{"compound": "GaAs", "system": "As_{Ga}–O_{As} complex, charge 0, spin 1/2, about C3v symmetry, nucleus: As with 4 Ga at 2.45 to 2.51 Å, 4.54 Å from the atom with the most spin, mean of 6 alike", "method": "DD-PBE0 on HSE06 geometries", "remark": "this charge is never the stable one; the cell is far too small for this state; the isotropic part lacks core polarization", "isotropic hyperfine coupling to arsenic-75 [MHz]": 70.1, "⁷⁵As dipolar hyperfine coupling A_dip (A∥ = A_iso + 2A_dip) [MHz]": 2.66}